Formula & Space group & Case & Functional & Remark & Result & observed \\
\hline
CsNO3 & Pa-3 & - & DFT (PBEsol) & - & density 3.59 g/cm³; E$_{compound}$ − E$_{competing}$ phases 24 meV per atom & CsNO3 (α): density 3.685 g/cm³ (293 K) \\
BaTh₅P₆ & P3̄m1 & - & r2SCAN meta-GGA & - & density 7.69 g/cm³; E$_{compound}$ − E$_{competing}$ phases 6 meV per atom; cohesive energy E$_{c}$ 6.02 eV/atom; N(E$_{F}$) 0.48 per eV per atom & - \\
CaMg$_{7}$Ni$_{2}$O$_{10}$ & #12 & - & r2SCAN+U+rVV10, without spin-orbit coupling, averaged at 300 K, over all directions & - & direction-averaged hole mass 2.80 mₑ & - \\
CaZnSe$_{2}$ & #156 & - & r2SCAN+rVV10 & - & density 4.41 g/cm³; cohesive energy E$_{c}$ 3.74 eV/atom & - \\
antiperovskite Ni$_{3}$CuN & - & - & r2SCAN meta-GGA & - & shear modulus G 81 GPa; elastic modulus (E) 216 GPa & - \\
LiVO$_{3}$ & #60 & - & r2SCAN+U & - & magnetization M 0.0 μ_B/atom & - \\
RbMnZnAs$_{2}$ & #131 & - & r2SCAN meta-GGA & - & shear modulus G 21 GPa; elastic modulus (E) 51 GPa & - \\
Sr$_{2}$CaWO$_{6}$ & #14 & - & HSE06 hybrid DFT & - & enthalpy of formation -2.8 eV/atom & - \\
Ti7N8 & Cmmm & - & r2SCAN meta-GGA & - & magnetization M 0.0 μ_B/atom & - \\
AgPH$_{2}$S & #81 & - & r2SCANh & - & enthalpy of formation -0.1 eV/atom & - \\
Sc3MgN & Pm-3m & (100) surface & r2SCAN+rVV10 & - & surface formation energy 1.4 J/m2 & - \\
PbLa$_{7}$GaAl$_{7}$O$_{24}$ & #1 & - & r2SCANh & - & density 6.90 g/cm³ & - \\
Ti$_{3}$Al$_{25}$ & #166 & (0001) face & the study of adsorption in HSE06 (starting from r2SCAN's structures) & - & HSE06 adsorption energy of H 0.28 eV; HSE06 adsorption energy of N -1.25 eV; HSE06 adsorption energy of H relative to that of N 1.53 eV & - \\
Ni$_{2}$Cu$_{2}$Zn$_{3}$Ge & #123 & - & r2SCAN+rVV10 & - & density 8.85 g/cm³; cohesive energy E$_{c}$ 3.55 eV/atom; N(E$_{F}$) 0.341 per eV per atom & - \\
Ti2BeAl & P4/mmm & (001) surface & r2SCAN meta-GGA & - & surface formation energy 2.3 J/m2 & - \\
In$_{4}$Al$_{5}$Sb$_{9}$ & #119 & (211) face & r2SCAN+rVV10 & may be polar & surface formation energy 0.8 J/m2 & - \\